DFT results

With HSE06, we obtain for Si on the Ge site in Ge3P4 in P-43m (on 1 of 24 sublattice sites) a computed largest gap near EF of 0.739 eV and a computed energy of the lowest unoccupied state relative to the highest occupied state of 0.739 eV.
Calculations on Cd substituting for Ga (next to 3 As and 1 P) in Ga3Al2P2As3 in C2 (1 in 9) with HSE06 yield a computed largest gap near EF of 2.011 eV and a computed energy of the lowest unoccupied state relative to the highest occupied state of 0.000 eV.
Calculations on Ga4AlAs4Sb in R3m with HSE06 yield a computed largest gap near EF of 0.517 eV and a computed energy of the lowest unoccupied state relative to the highest occupied state of 0.517 eV.
Calculations on neutral interstitial H in InHg2AgSe4 in I-42m (periodic cell with 32 atoms) with HSE06 yield a computed largest gap near EF of 0.347 eV and a computed energy of the lowest unoccupied state relative to the highest occupied state of 0.000 eV.
With SCAN, we obtain for ferroelectric RbH2PO4 a computed largest gap near EF of 5.949 eV and a computed energy of the lowest unoccupied state relative to the highest occupied state of 5.949 eV.
With HSE06, we obtain for an ultrathin sheet of CdPb3SSe3 a computed largest gap near EF of 1.762 eV and a computed energy of the lowest unoccupied state relative to the highest occupied state of 1.762 eV.
When InAgTe2 (I-42d) is measured, the band gap is 0.96 eV (chalcopyrite). With HSE06, we obtain for chalcopyrite InAgTe2 a computed largest gap near EF of 0.949 eV and a computed energy of the lowest unoccupied state relative to the highest occupied state of 0.949 eV.
Calculations on Hg on the Na site in ZnLiNaTe2 in P3m1 (on 1 of 9 sublattice sites) with HSE06 (remark: doubtful) yield a computed largest gap near EF of 0.466 eV, a total spin moment ms of the cell of 1 μ_B and a highest spin moment of any atom of 0.326 μ_B.